{"compound": "cubic lanthanum aluminum oxide", "method": "PET-MAD-S 1.6 (machine-learned potential)", "lowest optical phonon at the zone centre (negative if imaginary) [cm⁻¹]": 154.4}
{"compound": "SnSiO4", "space_group": "P-421m", "method": "DFT (PBE)", "lowest optical phonon at the zone centre (negative if imaginary) [cm⁻¹]": 152.5, "mean electronic relative permittivity": 4.131, "long-wavelength refractive index (mean over directions)": 2.033}
{"compound": "GaAlAs2", "space_group": "P3m1", "system": "-2.4% biaxial strain in the (0001) plane", "method": "PET-OMat-S (machine-learned potential)", "lowest optical phonon at the zone centre (negative if imaginary) [cm⁻¹]": 60.13}
{"compound": "cubic Mg4SnSiO8", "space_group": "F-43m, cubic", "system": "biaxial ε_∥ = +1.5%, (001) plane", "method": "DFT (PBE)", "lowest optical phonon at the zone centre (negative if imaginary) [cm⁻¹]": 150.2, "mean electronic relative permittivity": 3.406, "long-wavelength refractive index (mean over directions)": 1.845, "birefringence (extraordinary less ordinary index)": -0.013}
{"compound": "w-boron nitride", "space_group": "P63mc, hexagonal", "system": "ε_biax = +1.5% in the (0001) plane, all other strains zero", "method": "DFT (PBE)", "lowest optical phonon at the zone centre (negative if imaginary) [cm⁻¹]": 469.9}
{"compound": "Hg2STe", "space_group": "P3m1", "method": "Stillinger-Weber (force field)", "lowest optical phonon at the zone centre (negative if imaginary) [cm⁻¹]": 45.12}
{"compound": "NaLiBi2F12", "space_group": "R-3m", "method": "SevenNet-0 (machine-learned potential)", "lowest optical phonon at the zone centre (negative if imaginary) [cm⁻¹]": -53.50}
{"compound": "tetragonal PtCuAl4", "space_group": "P4/mmm, tetragonal", "method": "SevenNet-l3i5 (machine-learned potential)", "lowest optical phonon at the zone centre (negative if imaginary) [cm⁻¹]": -67.74}
{"compound": "InB5P6", "space_group": "Cm", "method": "PET-OMat-S (machine-learned potential)", "lowest optical phonon at the zone centre (negative if imaginary) [cm⁻¹]": 61.07}
{"compound": "InB3Al2N6", "space_group": "Cm", "method": "PET-MAD-S 1.6 (machine-learned potential)", "lowest optical phonon at the zone centre (negative if imaginary) [cm⁻¹]": 133.9}
{"compound": "trigonal Li3LaBi2", "space_group": "P-3m1, trigonal", "system": "biaxial ε_∥ = +2%, (0001) plane", "method": "DFT (PBEsol)", "lowest optical phonon at the zone centre (negative if imaginary) [cm⁻¹]": 62.46}
{"compound": "tetragonal BaSnO2Te", "space_group": "P4/mmm, tetragonal", "method": "MACE-MPA-0 (machine-learned potential)", "lowest optical phonon at the zone centre (negative if imaginary) [cm⁻¹]": -111.6}
{"compound": "tetragonal SiO2 (silicon dioxide)", "space_group": "I41/amd, tetragonal", "system": "at 4 gigapascals", "method": "DFT (PBEsol)", "lowest optical phonon at the zone centre (negative if imaginary) [cm⁻¹]": 341.9, "mean electronic relative permittivity": 3.255, "experiment": "SiO2 (amorphous) at ambient pressure: electronic permittivity = 2.13"}
{"compound": "tetragonal Cd2HgTe3", "space_group": "I-4m2, tetragonal", "system": "biaxial ε_∥ = -1.6%, (001) plane", "method": "DFT (PBEsol)", "lowest optical phonon at the zone centre (negative if imaginary) [cm⁻¹]": 24.15}
{"compound": "ZrSnSe4", "system": "two-dimensional (2D) nanosheet, under an in-plane biaxial strain of +3%", "method": "r2SCAN meta-GGA", "lowest optical phonon at the zone centre (negative if imaginary) [cm⁻¹]": 21.78}
{"compound": "Cd2AsBr", "space_group": "R3m", "method": "SevenNet-l3i5+D3(BJ) (machine-learned potential)", "lowest optical phonon at the zone centre (negative if imaginary) [cm⁻¹]": 33.53}
{"compound": "BaCaTi2O6", "space_group": "P4/mmm", "system": "on the lattice of BaSrTi2O6", "method": "DFT (PBEsol)", "lowest optical phonon at the zone centre (negative if imaginary) [cm⁻¹]": -156.6, "mean electronic relative permittivity": 6.575, "long-wavelength refractive index (mean over directions)": 2.564, "birefringence (extraordinary less ordinary index)": 0.008}
{"compound": "hexagonal WMoS2Se2", "space_group": "P-6m2, hexagonal", "system": "biaxial ε_∥ = +1.5%, (0001) plane", "method": "GFN1-xTB (tight binding)", "remark": "doubtful: it relaxed to a cell whose proportions differ from the given one's by over 8%", "lowest optical phonon at the zone centre (negative if imaginary) [cm⁻¹]": 22.65}
{"compound": "tetragonal Pt6AgZn", "space_group": "P4/mmm, tetragonal", "method": "PET-OMAD-S (machine-learned potential)", "lowest optical phonon at the zone centre (negative if imaginary) [cm⁻¹]": 76.90}
{"compound": "cubic Sc3BBi", "space_group": "Pm-3m, cubic", "method": "DFT (PBEsol)", "lowest optical phonon at the zone centre (negative if imaginary) [cm⁻¹]": 112.4}
{"compound": "SnS2 (tin(IV) sulfide)", "system": "two-dimensional (2D) nanosheet, uniaxial strain ε_xx = +4%, x ∥ shortest lattice vector", "method": "r2SCAN+D3(BJ)", "lowest optical phonon at the zone centre (negative if imaginary) [cm⁻¹]": 183.5}
{"compound": "trigonal Mg2Zn4S3Te3", "space_group": "P3m1, trigonal", "method": "PET-OMat-S (machine-learned potential)", "lowest optical phonon at the zone centre (negative if imaginary) [cm⁻¹]": 21.94}
{"compound": "trigonal ScGa3Al2N6", "space_group": "P3m1, trigonal", "method": "PET-OMAD-S (machine-learned potential)", "lowest optical phonon at the zone centre (negative if imaginary) [cm⁻¹]": 70.32}
{"compound": "hexagonal WS2 (tungsten disulphide)", "space_group": "P63/mmc, hexagonal", "system": "biaxial ε_∥ = +1.2%, (0001) plane", "method": "PET-MAD-S 1.6+D3(BJ) (machine-learned potential)", "lowest optical phonon at the zone centre (negative if imaginary) [cm⁻¹]": 27.43}
{"compound": "monoclinic Cs2Ge2Cl3Br3", "space_group": "Cm, monoclinic", "method": "PET-OMAD-S (machine-learned potential)", "lowest optical phonon at the zone centre (negative if imaginary) [cm⁻¹]": 27.74}
{"compound": "trigonal Ti2S3Se", "space_group": "P3m1, trigonal", "method": "GFN1-xTB (tight binding)", "remark": "doubtful: it relaxed to a cell whose proportions differ from the given one's by over 8%", "lowest optical phonon at the zone centre (negative if imaginary) [cm⁻¹]": -31.97}
{"compound": "Co8BN", "space_group": "P-42m", "method": "PET-OMat-S (machine-learned potential)", "lowest optical phonon at the zone centre (negative if imaginary) [cm⁻¹]": -121.0}
{"compound": "TiSiO4", "space_group": "P63mc", "method": "DFT (PBE)", "lowest optical phonon at the zone centre (negative if imaginary) [cm⁻¹]": -39.05}
{"compound": "tetragonal SrAlP", "space_group": "P4/nmm, tetragonal", "method": "SevenNet-l3i5 (machine-learned potential)", "lowest optical phonon at the zone centre (negative if imaginary) [cm⁻¹]": 51.85}
{"compound": "zinc-blende cuprous bromide", "system": "under uniaxial strain of +2% in the [111] direction, other dimensions fixed", "method": "PBE+D3(BJ)", "lowest optical phonon at the zone centre (negative if imaginary) [cm⁻¹]": 140.0}
{"compound": "tetragonal HfZrCN", "space_group": "P4/mmm, tetragonal", "method": "DFT (PBE)", "lowest optical phonon at the zone centre (negative if imaginary) [cm⁻¹]": 183.5}
{"compound": "Fe3Co2Ni", "space_group": "Cmmm", "method": "MACE-MPA-0 (machine-learned potential)", "lowest optical phonon at the zone centre (negative if imaginary) [cm⁻¹]": 90.86}